Simulation summary

crystal; space group; system; functional; remark; ²⁹Si HFC Axx (principal value of smallest magnitude) [MHz]; ²⁹Si principal hyperfine coupling constant (intermediate in magnitude) [MHz]; silicon-29 hyperfine interaction along the principal axis of strongest coupling [MHz]
diamond cubic Si; Fd-3m; Au on Si's site next to In on Si's site, charge +1, spin 1/2, about Cs symmetry, nucleus: Si with 4 Si at 2.35 to 2.36 Å, 3.76 Å from the atom with the most spin; HSE; the isotropic part lacks core polarization; -6.33; -6.57; -16.3